Within r2SCAN+rVV10, SrTiO$_3$ perovskite containing 1 strontium vacancy and 1 oxygen vacancy per 8 formula units (lowest-energy configuration in the search, zero-stress geometry, symmetry Cm) (remark: not checked against measurements) is found to have a mean bond length of Sr of 2.710 Å, a shortest bond of Sr of 2.565 Å, an effective coordination number of Sr of 10.9, a largest displacement of Sr from its ideal site of 0.18 Å, a mean bond length of Ti of 1.931 Å and a shortest bond of Ti of 1.802 Å. a SrTiO$_3$/BaTiO$_3$ superlattice (perovskite structure, (110) orientation) (1/1 cation-plane sequence, zero-stress Pm cell) was studied in r2SCAN+rVV10 (remark: not checked against measurements), where its mean bond length of Sr equals 2.771 Å, its shortest bond of Sr equals 2.692 Å, its effective coordination number of Sr equals 11.8, its largest displacement of Sr from its ideal site equals 0.11 Å, its mean bond length of Ba equals 2.806 Å and its shortest bond of Ba equals 2.750 Å. Within r2SCAN+rVV10, the Sr$_4$Ti$_3$O$_{10}$ member of the Ruddlesden-Popper homologous series ((001) film at +3% biaxial strain, space group Aea2) (remark: not checked against measurements; the Ruddlesden-Popper cell can't hold tilts that may lower it) is found to have a mean bond length of Sr of 2.709 Å, a shortest bond of Sr of 2.451 Å, an effective coordination number of Sr of 9.6, a largest displacement of Sr from its ideal site of 0.15 Å, a mean bond length of Ti of 1.946 Å and a shortest bond of Ti of 1.871 Å. SrTiO$_3$ (perovskite, 4 f.u. cell, 1 Hf in place of Ti) ((001) film, +1% epitaxial strain, P1 structure) was studied in r2SCAN+rVV10 (remark: not checked against measurements; for one orientation of the dopants), where its mean bond length of Sr equals 2.747 Å, its shortest bond of Sr equals 2.578 Å, its effective coordination number of Sr equals 10.6, its largest displacement of Sr from its ideal site equals 0.12 Å, its mean bond length of Hf equals 2.060 Å and its shortest bond of Hf equals 2.039 Å. the perovskite compound SrZrO$_3$ ((001) film, biaxial ε$_∥$ = +1%, SG Pnma) was studied in r2SCAN+rVV10 (remark: not checked against measurements), where its mean bond length of Sr equals 2.689 Å, its shortest bond of Sr equals 2.524 Å, its effective coordination number of Sr equals 7.9, its largest displacement of Sr from its ideal site equals 0.17 Å, its mean bond length of Zr equals 2.104 Å and its shortest bond of Zr equals 2.088 Å. Within r2SCAN+rVV10, a SrTiO$_3$/CaHfO$_3$ superlattice (perovskite structure, (111) orientation) (2 and 2 cation planes in turn, stress-free, space group R3) (remark: not checked against measurements) is found to have a mean bond length of Sr of 2.708 Å, a shortest bond of Sr of 2.512 Å, an effective coordination number of Sr of 9.9, a largest displacement of Sr from its ideal site of 0.10 Å, a mean bond length of Ca of 2.407 Å and a shortest bond of Ca of 2.315 Å.